DFT results

With MACE-MPA-0 (machine-learned potential), we obtain for the (001) surface of Mg2Zn (space group C2/c) (12.4 Å film) a γ<sub>surf</sub> of 0.6 J/m^2.
With PBE, we obtain for the (11-20) surface plane of 9R-ZnS (5.6 Å film) a γ<sub>surf</sub> of 0.5 J/m^2.
With PET-MAD-S 1.6 (machine-learned potential), we obtain for the (001) surface plane of body-centered cubic Ta (13.1 Å film) a γ<sub>surf</sub> of 2.8 J/m^2. Measurements on Ta (bcc, Im-3m) find a mean surface energy of 2.8 J/m².
Calculations on the (100) surface plane of YB<sub>4</sub> (space group P4/mbm) (7.1 Å film) with PBE yield a γ<sub>surf</sub> of 2.4 J/m^2.
With PET-MAD-S 1.6 (machine-learned potential), we obtain for the (10-10) surface of VNbC2 (space group R-3m) (5.3 Å film) a γ<sub>surf</sub> of 3.4 J/m^2.
With LDA, we obtain for the (110) surface of Hf2TaNbC4 (space group P4/mmm) (11.4 Å film) (remark: doubtful: it includes the strain energy of another functional's geometry) a γ<sub>surf</sub> of 1.9 J/m^2.
With SevenNet-l3i5 (machine-learned potential), we obtain for the (11-20) surface plane of RbCd<sub>4</sub>As<sub>3</sub> (space group R-3m) (11.2 Å film) a γ<sub>surf</sub> of 0.3 J/m^2.
Calculations on the (11-20) surface plane of NiAuSn<sub>2</sub> (space group P-3m1) (10.4 Å film) with RPBE (remark: doubtful: it includes the strain energy of another functional's geometry) yield a γ<sub>surf</sub> of 0.7 J/m^2.